Computed values

amorphous indium zinc oxide with an atomic In:Zn ratio of 5:1, O atom (bonded to 3 In and 1 Zn; 3.98 Å from the defect) at interstitial H (charge +1; as a hydroxyl; nearest metals Zn at 2.5 Å, In at 2.6 Å, In at 2.6 Å, In at 3.0 Å and Zn at 3.2 Å) by r²SCAN (remark: not checked against measurements; a learned potential made the glass; without the cell's charged background, about 0.2 eV higher per unit of positive charge; with the core hole its sign may differ) => initial-state chemical shift of the O 1s binding energy from its mean in the defect-free film 0.19 eV, initial-state O 1s core-level binding energy shift relative to the same atom in the defect-free structure 0.04 eV
4H-SiC, vanadium on the Si site paired with a C-site vacancy, 4H polytype, charge +1, spin 1, on the hexagonal site of C and the hexagonal site of Si, about C3v symmetry, nucleus: Si with 4 C at 1.88 to 1.89 Å, 3.28 Å from the atom with the most spin, mean of 3 alike by r2SCAN on HSE06 geometries (remark: the isotropic part lacks core polarization) => Si-29 contact hyperfine constant -9.34 MHz, anisotropic part b of the silicon-29 hyperfine interaction (where A∥ = a + 2b) -0.72 MHz
NiSi2 [Fm-3m], Y on Ni's site by r²SCAN (remark: not checked against measurements) => solution energy of Y relative to bulk Y and bulk Ni 5.03 eV
Ce-doped polar orthorhombic Hf0.5Zr0.5O2 (Pca2₁) with Ce on 12.5% of cation sites, ε_xx = ε_yy = -2% referred to the polar phase's (111) plane, this phase's own lowest-energy orientation, one SQS realization, Hf14Zr14Ce4O64 by GGA-PBEsol (remark: not checked against measurements) => total energy relative to the ferroelectric orthorhombic (Pca2_1) film -0.3 meV per formula unit
Cu at the coincidence interface of Ir(111) with N-terminated WC-type TaN(0001), most stable site, one solute atom per 1.02 nm², matched at 16:13 surface cells, rotated by 13.9°, TaN strained by 2.7% and 2.7% by r²SCAN (remark: an idealized interface, with no sites tried inside the TaN) => smallest Cu-N spacing around the Cu solute 2.28 Å, smallest Cu-Ir spacing around the Cu solute 2.52 Å, Bader charge of the Cu solute 0.50 e, Voronoi polyhedral volume of the Cu solute atom 14.1 Å³
gas-phase dissociative electron attachment e⁻ + BMe3(thf) → BMe2(thf) + CH3⁻, thf: tetrahydrofuran by PBE0-D3(BJ)//ωB97X-D3(BJ) (remark: not checked against measurements) => thermodynamic threshold (T = 0 K) 4.14 eV
bare wurtzite ZnO(10-10), surface Zn atom (bonded to 3 O, and to C of the adsorbate; 0.2 Å above the adsorbate-free surface's top heavy atom) beside the adsorbed product of the step ZnEt2 → ZnEt* + Et*, coverage 0.75 per nm² by PBEsol ΔSCF on r2SCAN+rVV10 geometries (remark: its lab check passed, but had no case like this; the product may have lower forms) => Zn 2p3/2 binding energy shift relative to the substrate peak -0.11 eV
thermally activated molybdenum ALD on (110)-oriented Mo with (η5-C5H5)Mo(CO)3H in the first half-cycle and N2H4 in the second, doses: 10 Pa for 2 s then 100 Pa for 10 s, with 5 s purges by a mean-field microkinetic model on rev-vdW-DF2 (worse than guessing on published processes) (remark: this model missed its lab check; the model has no sink for the precursor's carbon, so any that stays limits growth; saturation is unsure, as dense layers rebuild the surface; no growth of Mo, with solid C favoured; that may be false, as this functional puts deposition too far uphill) => net Mo GPC at 100 °C 0.00 atoms/nm², net Mo GPC at 300 °C 0.016 atoms/nm²
SiCl4(ads) → SiCl3(ads) + Cl(ads) on iPr-dad-precovered (0.6 nm⁻²) Ni/Si-terminated NiSi(111), 1.54 nm² cell, iPr-dad: 1,4-diisopropyl-1,4-diazabutadiene by rev-vdW-DF2 (remark: this method missed its lab check on clean surfaces' barriers; the saddle is mainly another motion than the bond's breaking; the clean surface's cell may differ in width) => difference in gas-referenced transition-state energy between the covered and clean surfaces (covered − clean) -0.24 eV
amorphous indium gallium oxide with an atomic In:Ga ratio of 2:1, In atom (bonded to 5 O; to 6 O without the defect; 2.37 Å from the defect) at an O vacancy (charge +2; the missing O was bonded to 4 In; nearest metals In at 2.2 Å, In at 2.4 Å, In at 2.6 Å, In at 2.7 Å and In at 3.5 Å) by LAK on r2SCAN geometries (remark: such values missed their lab check, which had only other elements; a learned potential made the glass) => quadrupole coupling constant C_Q of ¹¹⁵In 305 MHz
Au/Ag(111) (single adatom, 1.5% biaxial compression) by transition-state theory on RPBE with r2SCAN+rVV10's prefactor (remark: not checked against measurements; only a scale, as the barrier is under 3 kT) => hopping rate per path in the easiest direction at 25 °C 7.5e+10 s⁻¹, hopping rate per path in the easiest direction at 100 °C 1.3e+11 s⁻¹, hopping rate per path in the easiest direction at 250 °C 2.4e+11 s⁻¹, hopping rate per path in the easiest direction at 400 °C 3.4e+11 s⁻¹
silicon-doped cubic BN (space group F-43m), 6.25% B-site substitution, 5.3×10²¹ cm⁻³, periodic charge-neutral doping, pristine r2SCAN lattice constants, SOC not included by TASK on r2SCAN geometries (remark: the same calculation in HSE06 missed its lab check) => optical effective mass of electrons m*_opt 0.439 m_0, plasma energy E_p without background dielectric screening 4.09 eV
m-HfO2, C on the O site paired with Sr on the Hf site, charge +2, on the O site with 3 Hf at 2.04 to 2.14 Å, atom: Sr with 7 O at 2.27 to 3.00 Å, part of the defect by PBEsol ΔSCF on r2SCAN geometries (remark: such values missed their lab check, which had only other elements) => Sr 3d core-level binding energy shift relative to substitutional Sr on the Hf site in charge state -2 2.16 eV
amorphous indium zinc oxide with an atomic In:Zn ratio of 1:2, O atom (neighbours Zn at 1.95 Å (which has 4 O), In at 2.09 Å (6 O), Zn at 2.18 Å (5 O), In at 2.19 Å (5 O)), pristine, quenched model 4, 1 eV broadening, energies calibrated against the measured ZnO peak by r2SCAN with a full core hole (remark: not checked against measurements; a learned potential made the glass) => oxygen K-edge photoabsorption cross section at peak 1 of 2 0.86 Mb, O K-edge absorption cross section at the 2nd of 2 peaks 0.83 Mb
cubic Y2O3, Zn on the Y site, charge 0, spin 1/2, on the Y site with 6 O at a mean 2.28 Å, about C1 symmetry, nucleus: Y with 6 O at 2.25 to 2.29 Å, 2.26 Å from the atom with the most spin by PBEsol on HSE06 geometries (remark: a lower, rearranged state exists; the isotropic part lacks core polarization) => isotropic hyperfine constant a of yttrium-89 7.02 MHz, anisotropic ⁸⁹Y hyperfine parameter b (A∥ = a + 2b) -0.21 MHz
aqueous species Fe(C4H4O6)(OH)(H2O)3⁻, distorted trigonal bipyramidal, quintet, ligand bound by 1 carboxyl O, protonated at alcohol O ×2; ligand, in any protonation state: L-tartrate by B3LYP-D4/C-PCM with no outer waters => Fe–O(carboxyl) distance 2.055 Å, Fe–OH bond length 1.914 Å, minimum Fe–O(H2O) bond distance 2.143 Å, longest Fe–OH2 bond length 2.261 Å
GaN, Li on the Ga site paired with O on the N site, total magnetic moment 1 μB for q = 0 and 0 μB for q = -1 by HSE (remark: such values missed their lab check) => effective harmonic phonon energy of the q = 0 potential energy curve in the 0/-1 configuration coordinate diagram 35 meV, lattice relaxation energy in charge state -1, starting from the relaxed structure of charge state 0 0.83 eV, Huang–Rhys factor in charge state -1, starting from the geometry of charge state 0 17, effective harmonic phonon energy of the q = -1 potential energy curve in the 0/-1 configuration coordinate diagram 45 meV, luminescence band width at 0 K for capture of an electron by the defect with charge 0 0.48 eV
the transition state of the gas-phase protolysis SiHCl(OCH3)2 + CH3OH → SiH(OCH3)3 + HCl, singlet path by ωB97X-D3(BJ) => distance between the H and Cl atoms of the bond being made 1.90 Å, MBO of the forming H–Cl bond 0.24
product complex of the gas-phase reaction Hf(CH3)2Cp2 + Si(OH)3(Si(OH)3) → Hf(Si(OH)3)(CH3)Cp2 + Si(OH)3(CH3), singlet; second reactant: a molecular model of an oxygen vacancy, which is an Si-Si bond; surface modeled: silica by ωB97X-D3(BJ) => entropy change from the isolated reactants at 298 K and 1 bar -198.7 J/(mol K), net Hirshfeld charge on the first reactant moiety 0.19 e
diamond (C), substitutional Be paired with an interstitial H atom, total magnetic moment 1 μB for q = 0 and 0 μB for q = -1 by DD-r2SCAN (remark: such values missed their lab check) => vertical photoluminescence energy for electron capture at charge 0 4.30 eV, E_opt (vertical), electron photoionization to the conduction band from charge -1 4.95 eV, vertical transition energy for radiative hole capture, initial charge state -1 0.64 eV, vertical photoionisation energy for hole release from charge state 0 1.29 eV
breaking of the Si–N bond by two molecules of aqueous HF in a Si(NH2)F2-N(SiH3)2 cluster representing silicon nitride, associative mechanism, 3 additional explicit waters, preformed etchant complex at 1 mol/L by ωB97M-V/SMD//B3LYP-D4 (remark: this method missed its lab check; rough, as its top isn't a saddle; ωB97M-V's Si-N barriers are far below those from measured etch rates) => contribution of the gas-phase electronic energy to Δ‡G at T = 25 °C 0.4 kJ/mol, implicit solvation contribution to the free energy barrier at 25 °C -21.2 kJ/mol, ΔZPVE term in ΔG‡ (25 °C) 7.1 kJ/mol, thermal enthalpy term in the activation free energy at 25 °C 1.0 kJ/mol, −TΔ‡S (25 °C) 52.1 kJ/mol
amorphous InGaZnO_x (In/Ga/Zn molar ratio 4/1/1), O atom (bonded to 2 In and 1 Zn; 3.91 Å from the defect) at interstitial H (charge +1; as a hydroxyl; nearest metals In at 2.5 Å, Zn at 2.5 Å, In at 2.6 Å, In at 2.8 Å and In at 3.0 Å) by r²SCAN (remark: such values missed their lab check; a learned potential made the glass) => ¹⁷O quadrupole coupling constant (C_Q) 4.25 MHz, quadrupolar asymmetry 0.20
amorphous Ga-Zn oxide (Ga:Zn = 1:1), O atom (bonded to 2 Ga and 2 Zn; 3.73 Å from the defect) at interstitial H (charge +1; as a hydroxyl; nearest metals Ga at 2.4 Å, Zn at 2.6 Å, Ga at 3.2 Å, Zn at 3.4 Å and Zn at 3.6 Å) by r²SCAN (remark: such values missed their lab check; a learned potential made the glass; includes a lasting rearrangement of the glass) => ¹⁷O quadrupole coupling constant (C_Q) 3.13 MHz, quadrupolar asymmetry 0.20
the aqueous equilibrium [Ti(H2O)6]³⁺ + NH2OH ⇌ [Ti(NH2OH)(H2O)5]³⁺ + H2O, ligand, in any protonation state: hydroxylamine by r2SCAN-D4/SMD//B3LYP-D4 with 12 explicit outer waters (remark: the same calculation in ωB97M-V/SMD missed its lab check; the method's mean absolute error on like measurements is 2.9 log units) => log10 of the association constant at 25 °C 4.5